Calculated properties

DFT (PBEsol) gives the (833) facet of cubic W (Im-3m, No. 229) (non-reconstructed, misoriented from the (211) plane) (remark: not checked against measurements) a surface energy of 4.01 J/m2. In the lab, W (Im-3m) shows a mean surface energy of 2.9 J/m² (crystal-vapour).
HSE06 on r²SCAN+rVV10 geometries predicts that a free-standing (100) slab of antipolar orthorhombic (Pbca) Hf0.5Zr0.5O2 with 6 cation layers (orientation given in the axes of a 10.0 × 5.2 × 5.1 Å cell, Hf planes alternating with Zr planes, 1 HCl per surface, in-plane cell area 27 Å²) (remark: not checked against measurements) has a surface energy (mean of both faces, relative to the crystal and free HCl at 0 K) of 0.72 J/m2, an energy relative to the bulk monoclinic (P21/c) phase and free HCl at 0 K of 253.5 meV per cation and an energy of the crystal that it was cut from relative to the bulk monoclinic (P21/c) phase of 55.4 meV per cation.
PBEsol on r²SCAN+rVV10 geometries predicts that an unsupported (100) thin film of polar orthorhombic HfO2 (space group Pmn21) with a thickness of 8 metal-atom layers (reference cell for hkl: 3.4 × 5.1 × 3.8 Å, adsorbate loading per face: 2 H2O per 39 Å²) (remark: the same calculation in r2SCAN+rVV10 missed its lab check) has a surface energy (mean of both faces, relative to the crystal and free H2O at 0 K) of 0.28 J/m2 and an energy change from the bare film (per H2O taken up, negative if favorable) of -1.888 eV.
r²SCAN+rVV10 on rescaled PBEsol geometries predicts that the (6-1-50) facet of hexagonal Co (P63/mmc, No. 194) (non-reconstructed, misoriented from (10-10), terraces capped by a narrowly spaced plane pair, second most energetically favorable edge termination at the PBEsol level, its lowest-coordination site being Co with 5 nearest neighbors) (remark: not checked against measurements; a single point with large forces left, so relaxing it would change the energy) has a surface energy of 2.94 J/m2. As measured, Co (phase not stated) has a mean surface energy of 2.282 J/m² (high temperature, printed temperature unit doubtful).
LDA on r²SCAN+rVV10 geometries predicts that a free-standing (010) slab of antipolar orthorhombic (Pbca) ZrO2 with 6 cation layers (indexed with a = 10.1 Å, b = 5.3 Å, c = 5.1 Å, clean slab biaxially strained by +1.5%) (remark: not checked against measurements; it may have no barrier to the lower form; only metastable) has a surface energy (mean of both faces, relative to the equally strained crystal) of 1.67 J/m2, an energy relative to the bulk monoclinic (P21/c) phase without strain of 524.7 meV per cation and a magnitude of the difference between its faces' vacuum levels of 0.00 eV.
r²SCAN+rVV10 gives a substrate-free (10-11) slab of 6 cation planes cut from hexagonal La2O3 (space group P-3m1) (indices based on a 3.9 × 3.9 × 6.1 Å unit cell, 2×1 supercell, coverage of 3 HF per 55 Å² on each side) (remark: not checked against measurements) a surface energy (mean of both faces, relative to the crystal and free HF at 0 K) of -0.94 J/m2, an energy relative to the bulk hexagonal (P-3m1) phase and free HF at 0 K of -268.8 meV per cation and an energy change from the bare film (per HF taken up, negative if favorable) of -2.776 eV.
PBEsol on r²SCAN+rVV10 geometries predicts that a free-standing (0001) film of 6 cation layers cut from wurtzite (P63mc) GaN (2×2 cell, with 3 × (OH⁻ added on the positive face and H⁺ added on the negative face) per 35 Å² cell) (remark: not checked against measurements) has a surface energy (mean of both faces, relative to the crystal and free H2O at 0 K) of 0.24 J/m2 and an energy relative to the bulk wurtzite (P63mc) phase and free H2O at 0 K of 43.9 meV per cation.
r²SCAN on r²SCAN+rVV10 geometries predicts that a free-standing (-201) film of 6 cation layers cut from θ (C2/m) Al2O3 (indexed on a 11.8 × 2.9 × 5.6 Å cell, 2×1 cell, with 2 HF taken up on each face per 41 Å² cell) (remark: not checked against measurements) has a surface energy (mean of both faces, relative to the crystal and free HF at 0 K) of -0.44 J/m2, an energy relative to the bulk α (corundum, R-3c) phase and free HF at 0 K of -39.6 meV per cation, an energy of the crystal that it was cut from relative to the bulk α (corundum, R-3c) phase of 54.6 meV per cation and an energy change from the bare film (per HF taken up, negative if favorable) of -2.387 eV.
r²SCAN on r²SCAN+rVV10 geometries gives a free-standing (101) film of 6 cation layers cut from rutile (P42/mnm) GeO2 (2×1 cell, with 1 × (O replaced by 2 F) on each face per 46 Å² cell) (remark: not checked against measurements) a surface energy (mean of both faces, relative to the crystal and free HF and H2O at 0 K) of 1.18 J/m2, an energy relative to the bulk rutile (P42/mnm) phase and free HF and H2O at 0 K of 285.1 meV per cation, an energy change from the bare film (per O replaced by 2 F, taking up HF and giving off H2O, negative if favorable) of -1.759 eV and a magnitude of the difference between its faces' vacuum levels of 0.00 eV.
RPBE on rescaled PBEsol geometries gives the (375) facet of cubic TiN (Fm-3m, No. 225) (bulk-terminated steps on Ti-terminated (111) terraces, second most stable edge termination in PBEsol at chemical potentials midway between the elemental limits, lowest-coordinated atom Ti (CN = 2), stoichiometric) (remark: not checked against measurements) a surface energy (chemical potentials midway between the pure elements' limits) of 3.17 J/m2.
LDA on r²SCAN+rVV10 geometries gives a freestanding SnO2 thin film with (100) surfaces and 3 cation layers derived from the orthorhombic α-PbO2-type structure (Pbcn) (pristine surface, indexed using lattice parameters 4.7, 5.7 and 5.2 Å) (remark: not checked against measurements) a surface energy (mean of both faces) of 1.92 J/m2, an energy relative to the bulk rutile (P42/mnm) phase of 1233.1 meV per cation, an energy of the crystal that it was cut from relative to the bulk rutile (P42/mnm) phase of 36.8 meV per cation and a magnitude of the difference between its faces' vacuum levels of 0.00 eV.
r²SCAN+rVV10 predicts that a free-standing (11-20) film of 10 cation layers cut from wurtzite (P63mc) AlN (with 4 H2O taken up on each face per 27 Å² cell) (remark: this method missed its lab check) has a surface energy (mean of both faces, relative to the crystal and free H2O at 0 K) of -2.73 J/m2.